We ran r2SCAN meta-GGA on SrC6F (space group P63/mmc) and found that its phonon-limited resistivity at 300 K along the most conductive direction (r2SCAN) is 5.92 μΩ·cm, its resistivity anisotropy ρ<sub>max</sub>/ρ<sub>min</sub> (r2SCAN) is 14.67, its phonon contribution to the resistivity at 77 K (Ziman formula, r2SCAN meta-GGA) is 1.02 μΩ·cm, its τ<sub>Drude</sub> (300 K, r2SCAN) is 24.0 fs and its ρ(300 K) for 8 nm × 8 nm wire from r2SCAN is 13.8 μΩ·cm.

We ran r2SCAN meta-GGA on Hf<sub>6</sub>InN<sub>4</sub> (space group No. 166) and found that its phonon-limited resistivity at 300 K along the most conductive direction (r2SCAN) is 38.18 μΩ·cm, its resistivity anisotropy ρ<sub>max</sub>/ρ<sub>min</sub> (r2SCAN) is 1.57, its phonon contribution to the resistivity at 77 K (Ziman formula, r2SCAN meta-GGA) is 6.09 μΩ·cm, its temperature coefficient of resistivity (TCR) due to electron-phonon scattering at 300 K, calculated with r2SCAN is 0.397 % per K, its τ<sub>Drude</sub> (300 K, r2SCAN) is 11.7 fs and its Drude plasma frequency calculated with r2SCAN is 3.10 eV.

We ran r2SCAN meta-GGA on Be<sub>4</sub>Au<sub>3</sub>Pd (space group No. 146) and found that its phonon-limited resistivity at 300 K along the most conductive direction (r2SCAN) is 16.28 μΩ·cm, its resistivity anisotropy ρ<sub>max</sub>/ρ<sub>min</sub> (r2SCAN) is 1.17, its phonon contribution to the resistivity at 77 K (Ziman formula, r2SCAN meta-GGA) is 2.42 μΩ·cm, its temperature coefficient of resistivity (TCR) due to electron-phonon scattering at 300 K, calculated with r2SCAN is 0.391 % per K, its τ<sub>Drude</sub> (300 K, r2SCAN) is 7.5 fs and its Drude plasma frequency calculated with r2SCAN is 6.01 eV.

When Tb<sub>2</sub>GeSiH<sub>2</sub> (space group No. 38) is calculated with r2SCAN meta-GGA, the phonon-limited resistivity at 300 K along the most conductive direction (r2SCAN) is 15.46 μΩ·cm, the resistivity anisotropy ρ<sub>max</sub>/ρ<sub>min</sub> (r2SCAN) is 2.21, the phonon contribution to the resistivity at 77 K (Ziman formula, r2SCAN meta-GGA) is 3.49 μΩ·cm, the temperature coefficient of resistivity (TCR) due to electron-phonon scattering at 300 K, calculated with r2SCAN is 0.414 % per K, the τ<sub>Drude</sub> (300 K, r2SCAN) is 18.2 fs and the Drude plasma frequency calculated with r2SCAN is 3.40 eV.

When Al<sub>9</sub>Cu<sub>6</sub>MgTb<sub>2</sub> (space group No. 191) is calculated with r2SCAN meta-GGA, the phonon-limited resistivity at 300 K along the most conductive direction (r2SCAN) is 9.74 μΩ·cm, the resistivity anisotropy ρ<sub>max</sub>/ρ<sub>min</sub> (r2SCAN) is 1.86, the phonon contribution to the resistivity at 77 K (Ziman formula, r2SCAN meta-GGA) is 1.98 μΩ·cm, the temperature coefficient of resistivity (TCR) due to electron-phonon scattering at 300 K, calculated with r2SCAN is 0.376 % per K, the τ<sub>Drude</sub> (300 K, r2SCAN) is 21.1 fs and the Drude plasma frequency calculated with r2SCAN is 4.05 eV.

We ran r2SCAN meta-GGA on NiCaBN (space group No. 129) and found that its phonon-limited resistivity at 300 K along the most conductive direction (r2SCAN) is 32.78 μΩ·cm, its resistivity anisotropy ρ<sub>max</sub>/ρ<sub>min</sub> (r2SCAN) is 13.95, its phonon contribution to the resistivity at 77 K (Ziman formula, r2SCAN meta-GGA) is 3.37 μΩ·cm, its temperature coefficient of resistivity (TCR) due to electron-phonon scattering at 300 K, calculated with r2SCAN is 0.467 % per K, its τ<sub>Drude</sub> (300 K, r2SCAN) is 17.8 fs and its Drude plasma frequency calculated with r2SCAN is 2.41 eV.

We ran r2SCAN meta-GGA on Pt<sub>3</sub>SrSi (space group No. 99) and found that its phonon-limited resistivity at 300 K along the most conductive direction (r2SCAN) is 8.04 μΩ·cm, its resistivity anisotropy ρ<sub>max</sub>/ρ<sub>min</sub> (r2SCAN) is 1.30, its phonon contribution to the resistivity at 77 K (Ziman formula, r2SCAN meta-GGA) is 1.77 μΩ·cm, its temperature coefficient of resistivity (TCR) due to electron-phonon scattering at 300 K, calculated with r2SCAN is 0.361 % per K, its τ<sub>Drude</sub> (300 K, r2SCAN) is 32.9 fs and its Drude plasma frequency calculated with r2SCAN is 3.95 eV.

When RbNb6S8 (space group P-6) is calculated with r2SCAN meta-GGA, the phonon-limited resistivity at 300 K along the most conductive direction (r2SCAN) is 65.87 μΩ·cm, the resistivity anisotropy ρ<sub>max</sub>/ρ<sub>min</sub> (r2SCAN) is 27.10, the phonon contribution to the resistivity at 77 K (Ziman formula, r2SCAN meta-GGA) is 32.56 μΩ·cm, the temperature coefficient of resistivity (TCR) due to electron-phonon scattering at 300 K, calculated with r2SCAN is 0.356 % per K, the τ<sub>Drude</sub> (300 K, r2SCAN) is 5.5 fs and the Drude plasma frequency calculated with r2SCAN is 2.20 eV.